First-principles data

| Formula | Case | Theory | Remark | Result |
|---|---|---|---|---|
| P_In point defect close to the Al2O3/InP(001) interface, In-terminated on the InP side | 3.0 Å into the InP from interface 1, the upper cation-terminated (001) face of InP against Al2O3, at a site bonded to 4 P | TASK | one site in one model; includes a wider rearrangement of the stack; not converged with the cell's size; the same calculation in HSE06 missed its lab check | U_eff = E(q+1) + E(q−1) − 2E(q) at q = +1 -0.25 eV |
| NH2/H-terminated Si(100)-(2×1) (one of each per dimer, all NH2 on the same side of the dimer row) | surface Si atom (bonded to 2 Si, and to F and N of the adsorbate; 3.0 Å below the adsorbate-free surface's top heavy atom) beside reacted NF3 (split into N (on Si) and 3 × F (on Si)), coverage 0.85 per nm² | PBEsol ΔSCF on r²SCAN+rVV10 geometries | other products may be lower | Si 2p3/2 core ionization energy (relative to the vacuum level of the surface with no adsorbate, calibrated using one experimental peak) 104.96 eV; Si 2p3/2 relative binding energy (substrate line set to zero) 1.57 eV |